Calculated properties

With HSE06 on r²SCAN+rVV10 geometries, we obtain for layered hexagonal phase of AlN containing magnesium at 8.33% and zirconium at 8.33% of the cation sites, constrained to stay flat (stress-free, one quasi-random Al40Mg4Zr4N48 cell) (remark: not checked against measurements) a total energy relative to the wurtzite structure of 146.3 meV per formula unit.
With HSE06 on r²SCAN+rVV10 geometries, we obtain for layered hexagonal (held flat) Al0.67Sc0.33N with Ga on 50% of the cation sites (stress-free, one quasi-random Ga24Sc16Al8N48 cell) (remark: not checked against measurements) a total energy relative to the wurtzite structure of 188.8 meV per formula unit.
With RPA@r²SCAN on r²SCAN+rVV10 geometries, we obtain for rock salt GaN (stress-free) (remark: the same calculation in r2SCAN+rVV10 missed its lab check) a total energy relative to the wurtzite structure of 882.7 meV per formula unit.
Calculations on rock salt GaN with Mg on 4.17% of the cation sites and Si on 4.17% of the cation sites (stress-free, one quasi-random Ga44Mg2Si2N48 cell) with DFT-LDA (remark: the same calculation in r2SCAN+rVV10 missed its lab check) yield a total energy relative to the wurtzite structure of 819.0 meV per formula unit.
With DFT-LDA, we obtain for cubic zinc-blende Al0.83Sc0.17N with 12.5% of the cations substituted by La (stress-free, one quasi-random Al34Sc8La6N48 cell) (remark: not checked against measurements) a total energy relative to the wurtzite structure of 69.9 meV per formula unit.
With r²SCAN+rVV10, we obtain for cubic zinc-blende Al0.75Sc0.25N with 8.33% of the cations substituted by Y (stress-free, one quasi-random Al32Sc12Y4N48 cell) (remark: not checked against measurements) a total energy relative to the wurtzite structure of 119.4 meV per formula unit.
With r²SCAN+rVV10, we obtain for zb-GaN:Zn,Nb with Zn on 8.33% and Nb on 4.17% of cation sites (stress-free, one quasi-random Ga42Zn4Nb2N48 cell) (remark: not checked against measurements) a total energy relative to the wurtzite structure of 48.9 meV per formula unit.
With DFT (PBEsol), we obtain for rock salt Ga0.75Sc0.25N with Lu on 2.08% of the cation sites (stress-free, one quasi-random Ga35Sc12LuN48 cell) (remark: the same calculation in r2SCAN+rVV10 missed its lab check) a total energy relative to the wurtzite structure of 425.6 meV per formula unit.
Calculations on rock salt Al0.75Sc0.25N with P on 8.33% of the anion sites (stress-free, one quasi-random Al36Sc12P4N44 cell) with DFT-LDA (remark: the same calculation in r2SCAN+rVV10 missed its lab check) yield a total energy relative to the wurtzite structure of 190.6 meV per formula unit.
With DFT (PBEsol), we obtain for cubic zinc-blende Al0.67Sc0.33N with 4.17% of the cations substituted by B (stress-free, one quasi-random Al30Sc16B2N48 cell) (remark: not checked against measurements) a total energy relative to the wurtzite structure of 101.2 meV per formula unit.
Calculations on planar-constrained hexagonal h-GaN with 4.17% of the cations replaced by Gd (stress-free, one quasi-random Ga46Gd2N48 cell) with DFT (r2SCAN) (remark: not checked against measurements) yield a total energy relative to the wurtzite structure of 464.6 meV per formula unit.
Calculations on cubic (zinc blende) AlN with 6.25 cation% substitutional Be and compensating N vacancies (2.08% of N sites) (stress-free, one quasi-random Al45Be3N47 cell) with DFT (r2SCAN) (remark: not checked against measurements) yield a total energy relative to the wurtzite structure of 28.1 meV per formula unit.
Calculations on cubic zinc-blende Al0.75Sc0.25N with 8.33% of the cations substituted by Lu (stress-free, one quasi-random Al32Sc12Lu4N48 cell) with DFT-LDA (remark: not checked against measurements) yield a total energy relative to the wurtzite structure of 115.4 meV per formula unit.
With r²SCAN+rVV10, we obtain for zinc blende AlN with Ca on 16.7% of the cation sites and Zr on 16.7% of the cation sites (stress-free, one quasi-random Al32Ca8Zr8N48 cell) (remark: not checked against measurements) a total energy relative to the wurtzite structure of 75.0 meV per formula unit.
With DFT (r2SCAN), we obtain for rock salt GaN with Zn on 4.17% of the cation sites and Ti on 4.17% of the cation sites (stress-free, one quasi-random Ga44Zn2Ti2N48 cell) (remark: the same calculation in r2SCAN+rVV10 missed its lab check) a total energy relative to the wurtzite structure of 868.0 meV per formula unit.
With HSE06 on r²SCAN+rVV10 geometries, we obtain for zb-GaN:Sr,Ti with Sr on 8.33% and Ti on 8.33% of cation sites (stress-free, one quasi-random Ga40Sr4Ti4N48 cell) (remark: not checked against measurements) a total energy relative to the wurtzite structure of 20.1 meV per formula unit.
With HSE06 on r²SCAN+rVV10 geometries, we obtain for cubic rocksalt (B1) GaN with zinc and zirconium substituting 4.17% and 4.17% of the cations, respectively (stress-free, one quasi-random Ga44Zn2Zr2N48 cell) (remark: the same calculation in r2SCAN+rVV10 missed its lab check) a total energy relative to the wurtzite structure of 857.3 meV per formula unit.
Calculations on layered hexagonal phase of GaN containing zinc at 8.33% and zirconium at 8.33% of the cation sites, constrained to stay flat (stress-free, one quasi-random Ga40Zn4Zr4N48 cell) with DFT-LDA (remark: not checked against measurements) yield a total energy relative to the wurtzite structure of 355.1 meV per formula unit.
With HSE06 on r²SCAN+rVV10 geometries, we obtain for Lu-doped rocksalt AlN with 8.33% of the cation sites substituted (stress-free, one quasi-random Al44Lu4N48 cell) (remark: the same calculation in r2SCAN+rVV10 missed its lab check) a total energy relative to the wurtzite structure of 305.6 meV per formula unit.
Calculations on zb-GaN:Zn,Si with Zn on 8.33% and Si on 8.33% of cation sites (stress-free, one quasi-random Ga40Zn4Si4N48 cell) with DFT-LDA (remark: not checked against measurements) yield a total energy relative to the wurtzite structure of -16.6 meV per formula unit.
With DFT (PBEsol), we obtain for rock salt AlN with B on 16.7% of the cation sites (stress-free, one quasi-random Al40B8N48 cell) (remark: the same calculation in r2SCAN+rVV10 missed its lab check) a total energy relative to the wurtzite structure of 326.7 meV per formula unit.
With DFT-LDA, we obtain for Sc-doped rocksalt GaN with 16.7% of the cation sites substituted (stress-free, one quasi-random Ga40Sc8N48 cell) (remark: the same calculation in r2SCAN+rVV10 missed its lab check) a total energy relative to the wurtzite structure of 563.1 meV per formula unit.
With DFT-LDA, we obtain for Gd-doped rocksalt Al0.67Sc0.33N with 2.08% of the cation sites substituted (stress-free, one quasi-random Al31Sc16GdN48 cell) (remark: the same calculation in r2SCAN+rVV10 missed its lab check) a total energy relative to the wurtzite structure of 28.9 meV per formula unit.
Calculations on the layered hexagonal polymorph of Al0.75Sc0.25N (kept unbuckled) with zinc on 12.5% of the metal sites and 4.17% of the nitrogen sites vacant for charge balance (stress-free, one quasi-random Al30Sc12Zn6N46 cell) with DFT (PBEsol) (remark: not checked against measurements) yield a total energy relative to the wurtzite structure of 48.6 meV per formula unit.
Calculations on zb-GaN:Ca,Ta with Ca on 8.33% and Ta on 4.17% of cation sites (stress-free, one quasi-random Ga42Ca4Ta2N48 cell) with DFT-LDA (remark: not checked against measurements) yield a total energy relative to the wurtzite structure of 62.2 meV per formula unit.
Calculations on zb-AlN:Mg,Mo with Mg on 12.5% and Mo on 4.17% of cation sites (stress-free, one quasi-random Al40Mg6Mo2N48 cell) with HSE06 on r²SCAN+rVV10 geometries (remark: not checked against measurements) yield a total energy relative to the wurtzite structure of 56.2 meV per formula unit.
Calculations on cubic zinc-blende Al0.67Sc0.33N with 16.7% of the cations substituted by Ga (stress-free, one quasi-random Al24Sc16Ga8N48 cell) with DFT (r2SCAN) (remark: not checked against measurements) yield a total energy relative to the wurtzite structure of 92.0 meV per formula unit.
Calculations on cubic zinc-blende Al0.67Sc0.33N with 12.5% of the cations substituted by Lu (stress-free, one quasi-random Al26Sc16Lu6N48 cell) with r²SCAN+rVV10 (remark: not checked against measurements) yield a total energy relative to the wurtzite structure of 146.2 meV per formula unit.
With DFT-LDA, we obtain for layered hexagonal (held flat) Al0.75Sc0.25N with Ca on 2.08% of the cation sites and Zr on 2.08% of the cation sites (stress-free, one quasi-random Al34Sc12ZrCaN48 cell) (remark: not checked against measurements) a total energy relative to the wurtzite structure of 66.8 meV per formula unit.
With DFT (r2SCAN), we obtain for cubic zinc-blende Al0.75Sc0.25N with 2.08% of the cations substituted by In (stress-free, one quasi-random Al35Sc12InN48 cell) (remark: not checked against measurements) a total energy relative to the wurtzite structure of 98.3 meV per formula unit.
Calculations on cubic zinc-blende AlN with 45.8% of the cations substituted by Sc (stress-free, one quasi-random Al26Sc22N48 cell) with HSE06 on r²SCAN+rVV10 geometries (remark: not checked against measurements) yield a total energy relative to the wurtzite structure of 130.9 meV per formula unit.
Calculations on cubic zinc-blende Al0.67Sc0.33N with 16.7% of the cations substituted by B (stress-free, one quasi-random Al24Sc16B8N48 cell) with HSE06 on r²SCAN+rVV10 geometries (remark: not checked against measurements) yield a total energy relative to the wurtzite structure of 126.7 meV per formula unit.